First-principles data

formula & space group & system & theory & remark & surface energy σ [J/m^2] \\
\hline
CaPd4Ga2Al & R-3m & (10-10) surface, 3.7 Å film & r²SCAN & - & 1.26 \\
SrMnNiAs2 & I-4m2 & (100) surface, 4.0 Å film & GGA-PBEsol & - & 0.92 \\
Zr₂ZnSi & Amm2 & (010) facet, film thickness 5.7 Å & GGA-PBEsol & - & 2.31 \\
ReGaSi & P4/nmm & (110) facet, film thickness 9.0 Å & WC & doubtful: it includes the strain energy of another functional's geometry & 2.18 \\
Cs2PdBi2 & Cmcm & (010) surface, 7.6 Å film & GGA-PBEsol & - & 0.14 \\
Pb₂SeTe & I4₁/amd & (110) facet, film thickness 8.9 Å & GGA-PBEsol & - & 0.31 \\
Ni₂CuAl & I4/mmm & (100) facet, film thickness 3.7 Å & r2SCAN+rVV10 & - & 2.46 \\
RuPS & P2₁/c & (100) facet, film thickness 5.3 Å & HSE & - & 1.43 \\